When an In dopant on a Hg site (In_{Hg}) in Cu2HgGeS2Se2 (space group Fmm2, no. 42) (1/4 substitution) is calculated with DFT (r2SCAN), the ΔE_sub is -0.22 eV.